First-principles data

Crystal & Space group & Theory & Electron effective mass [m_e] \\
\hline
C34H18O20Sr5 & #2 & r²SCAN+rVV10 & 7.40 \\